Simulation summary

Crystal	Case	Functional	Remark	⁶⁹Ga quadrupole coupling constant [MHz]	Spin density integrated over the atom's Voronoi cell [electrons]
wurtzite GaN	Ga vacancy defect complexed with a F dopant on a N site, charge +1, spin 1, about Cs symmetry, nucleus: Ga with 4 N at 1.88 to 1.99 Å, 3.29 Å from the atom with the most spin, mean of 2 alike	DD-PBE0 on HSE06 geometries	the ground state is unsure	-21.9	-0.002